DFT results

Task: estimate the RPBE result for S at the Σ5 (001) twist boundary in face-centred cubic Cu (solute coverage of one atom per 0.64 nm²) (remark: only its sign in r2SCAN was checked against measurements).
Answer: free-surface minus interface segregation energy per solute atom (Rice-Wang, negative = embrittling), with the solute at its as-cleaved surface site -1.48 eV